Simulation summary

monoclinic GeSn<sub>3</sub>S<sub>5</sub>Se<sub>3</sub> [Pm, no. 6] / MACE-MPA-0+D3(BJ) (machine-learned potential) / volume 22.7 Å³/atom